First-principles data

| compound | space group | system | theory | μ_h (AMSET, 900 K) [cm²/(V s)] | hole drift mobility along the second-best axis at T = 900 K from AMSET [cm²/(V s)] | polar optical phonon (POP) fraction of intrinsic hole scattering at 900 K [%] | intrinsic hole–polar-phonon scattering rate at 900 K [per ps] | AMSET-calculated mobility at 900 K for a hole concentration of 10¹⁹ cm⁻³ [cm²/(V s)] | AMSET electrical conductivity at 900 K for a hole concentration of 10¹⁹ cm⁻³ [S/cm] |
|---|---|---|---|---|---|---|---|---|---|
| TiZnCu2Te4 | P-42m, tetragonal | temperature: 900, bands: hse06, carriers: holes, doping: 19 | AMSET without the carriers' screening of phonons (r²SCAN's bands fitted to HSE06's, with spin-orbit coupling) | 24 | 34 | 89 | 84.7 | 19 | 31 |